Calculated properties

tetragonal SrTiO3 (I4/mcm), Hg on Ti's site, net spin 0 μB at charge +2 and 1 μB at charge +1; r²SCAN (remark: one charge is never the lowest (negative U); depends on the cell's size; may include a distortion of the host itself; such energies were too low in their lab check); vertical emission energy if radiative (electron capture at charge +2): 0.62 eV; vertical photoionization energy (hole release from charge +2): 1.68 eV